r²SCAN gives BaSrGeSe4 (#6) (remark: doubtful: the cell and its end members may not have kept one structure) an energy of mixing from Ba2GeSe4 and Sr2GeSe4 in the P21/m structure of 8.910 meV/atom.